Formula & Symmetry & System & Functional & Remark & Volume per atom [Å³/atom] \\
\hline
Cu3TaS3Te & R3m & - & HSE06 & - & 22.8 \\
Fe2Ni3Cu & P4/mmm & -1.5% biaxial strain in the (110) plane & EAM (force field) & - & 11.2 \\
K2InH5 (potassium indium hydride) & P4/mmm, no. 123 & - & r2SCAN & - & 17.5 \\
Fe9CoPt2 intermetallic & C2/m, no. 12 & (001)-plane biaxial strain: +4.5% & EAM (force field) & - & 12.1 \\
KVCl6 (potassium vanadium chloride) & F-43m, no. 216 & under uniaxial strain of +1% in the [111] direction & r2SCAN & - & 28.3 \\
V2FeBaAgNaO8 & P3m1, no. 156 & (0001)-plane biaxial strain: +1% & PBEsol & - & 12.8 \\
PtSn2S3Se3 & P3m1, no. 156 & at a pressure of 1.5 GPa & r2SCAN+D3(BJ) & - & 22.0 \\
Ta2WMo6 & C2/m & -1% uniaxial strain along [001] & HSE06 & - & 15.9 \\
LaAgO (lanthanum silver oxide) & P4/nmm, no. 129 & - & LDA & - & 19.9 \\
In2B3N4As & Imm2, no. 44 & - & rev-vdW-DF2 & - & 11.6 \\
Ir8Ni3 intermetallic & C2/m, no. 12 & under uniaxial strain of +0.75% in the [001] direction & PET-OMat-S (machine-learned potential) & - & 13.6 \\
V2Ta3Mo2C7 & R3m & - & SevenNet-l3i5 (machine-learned potential) & - & 10.4 \\
In7Te (indium telluride) & Fm-3m, no. 225 & under uniaxial strain of +1.5% in the [110] direction & vdW-DF3-opt1 & doubtful: the k-mesh, or the interpolation on it, may be too coarse & 27.4 \\
AgCN (silver(I) cyanide) & R3m, no. 160 & - & MACE-MPA-0+D3(BJ) (machine-learned potential) & - & 17.4 \\
SnV2S4Se2 & P3m1, no. 156 & - & rev-vdW-DF2 & - & 19.3 \\
V5CoGe2 (vanadium cobalt germanide) & P-4m2, no. 115 & - & PBEsol & - & 12.6 \\